Computed values

rock-salt MgS, -2% equibiaxial strain in (001) | WC | harmonic mean of the directional hole effective masses: 0.478 m_0
NaAlTe2 (I4/mcm), +4.5% uniaxial strain along [100] | DFT-PBE | harmonic mean of the directional hole effective masses: 0.757 m_0 | elastic strain energy: -0.173 meV atom⁻¹ | uniaxial tensile stress (negative in compression): 0.018 GPa